Calculated properties

A (111) slab of CaF2-type nickel disilicide (thickness t = 12.6 Å) was studied in WC, where its density of states within about 0.2 eV of the Fermi level equals 0.329 states/eV per atom.

A (10-10) slab of rhombohedral nickel monoaluminide (R-3m) (thickness t = 4.7 Å) was studied in DFT-PBE, where its density of states within about 0.2 eV of the Fermi level equals 0.699 states/eV per atom.

A (100) slab of orthorhombic AgCu2Sn (Ama2) (thickness t = 6.7 Å) was studied in DFT-PBE, where its density of states within about 0.2 eV of the Fermi level equals 0.402 states/eV per atom.

Within DFT (LDA), a (001) slab of monoclinic CuAl5 (P2/m) (thickness t = 13.3 Å) is found to have a density of states within about 0.2 eV of the Fermi level of 0.384 states/eV per atom.

Within DFT (LDA), a (10-10) slab of trigonal HfTa2C3 (P-3m1) (thickness t = 11.0 Å) is found to have a density of states within about 0.2 eV of the Fermi level of 0.287 states/eV per atom.

Within DFT-PBEsol, a (11-20) slab of rhombohedral elemental silver (R-3m) (thickness t = 5.7 Å) is found to have a density of states within about 0.2 eV of the Fermi level of 0.358 states/eV per atom.

A (10-10) slab of rhombohedral Mg5Au (R32) (thickness t = 4.6 Å) was studied in DFT-PBE, where its density of states within about 0.2 eV of the Fermi level equals 0.542 states/eV per atom.

Within DFT (LDA), rhombohedral GeSi3C3Sn (R3m) is found to have a density of states within about 0.2 eV of the Fermi level of 0.130 states/eV per atom.

TaMoSe4 (Cm) was studied in r2SCAN+rVV10, where its density of states within about 0.2 eV of the Fermi level equals 0.494 states/eV per atom.

A (11-20) slab of rhombohedral LiVO2 (R-3m) (thickness t = 5.5 Å) was studied in AM05, where its density of states within about 0.2 eV of the Fermi level equals 0.098 states/eV per atom.

Within WC, a (110)-oriented slab of niobium metal (approximately 12 Å thick, with Ta on the outermost Nb sites) is found to have a density of states within about 0.2 eV of the Fermi level of 1.558 states/eV per atom.

A freestanding sheet of trigonal germanium(IV) selenide (P-3m1) (2 monolayers) was studied in LDA (VWN), where its density of states within about 0.2 eV of the Fermi level equals 0.294 states/eV per atom.

Within DFT-PBEsol, orthorhombic HfZrTiN3 (Imm2) is found to have a density of states within about 0.2 eV of the Fermi level of 0.373 states/eV per atom.

Within DFT (LDA), a freestanding sheet of orthorhombic ZrMoS4 (Pmmn) (1L) is found to have a density of states within about 0.2 eV of the Fermi level of 0.583 states/eV per atom.

monoclinic Co4Pt2Ni (C2/m) was studied in DFT-PBEsol, where its density of states within about 0.2 eV of the Fermi level equals 1.193 states/eV per atom, its spin polarisation near the Fermi level equals -63.61 % and its largest spin moment on one atom equals 1.745 μB.

Within DFT-PBE, a (001) slab of C49-titanium disilicide (thickness t = 3.6 Å) is found to have a density of states within about 0.2 eV of the Fermi level of 0.664 states/eV per atom.